DFT results

Ge₂SeTe (Cm), (010) surface, 6.1 Å thick by GW (G₀W₀@PBE) => calculated energy band gap 1.62 eV
BaW4O12 (Im-3m), Mo substituting for W, 1 in 8 by r²SCAN (remark: doubtful) => energy of substitution 0.78 eV